| Compound | Space group | System | Functional | Remark | Result |
|---|---|---|---|---|---|
| magnesium aluminium hydride | P-3m1 | freestanding sheet, 3L | PBE+D3(BJ) | - | cleavage energy 0.39 J/m² |
| InB2AlP4 | Amm2 | - | r2SCAN | - | formation energy -0.17 eV per atom |
| B2NP | R3m | neutral boron vacancy (V_B) (next to 3 N and 1 P), 28-atom cell, μ_i = μ_i(pure element) | r2SCAN | doubtful: it includes the strain energy of another functional's geometry | formation energy 1.02 eV |
| GeSb2Se4 | R3m | arsenic substitutional on selenium (As_Se) (next to 3 Sb), substituted fraction x = 1/16 | optB88-vdW | doubtful: it includes the strain energy of another functional's geometry | substitution energy 0.51 eV |